First-principles data

cubic CdTe, defect pair of a substitutional P impurity at the Te site and a substitutional Ag impurity at the Cd site, charge +2, Cs symmetry, local vibrational mode: the 3rd highest of 4 | PBEsol at r²SCAN's lattice (remark: the structure may be metastable in r2SCAN) | harmonic wavenumber (64-site cell, one k-point): 245 cm-1
Ni at the Σ17 (410)[001] symmetric tilt grain boundary in fcc Cu, one solute atom per 0.79 nm² | r²SCAN (remark: only its sign was checked against measurements) | Rice-Wang change in the work of separation per solute atom (negative if embrittling) (solute at its most stable site on either fracture surface): -0.01 eV | change in the work of separation per area (solute at its most stable site on either fracture surface): 0.00 J/m²
wurtzite-phase Al$_{0.67}$Sc$_{0.33}$N(0001) layer between two platinum (111) contacts held at the same potential, 8 cation planes thick, ordered alloy with zigzag chains of the rarer cation, fcc Pt strained to fit the film, abrupt single-domain model, with 1 N removed and 1 O added for each outermost cation at its top interface, polarized away from the top interface | PBEsol on r²SCAN+rVV10 geometries (remark: not checked against measurements) | shift of the top interface's electron barrier from the stoichiometric interface's: -0.03 eV
wurtzite AlN, defect pair of a native N interstitial and a substitutional Si impurity at the Al site, charge +1, spin 1/2, about Cs symmetry, nucleus: Si with 4 N at 1.70 to 1.76 Å, part of the defect, 1.7 Å from the atom with the most spin | PBEsol on HSE06 geometries | net spin on the atom (in its Voronoi cell): 0.016 electrons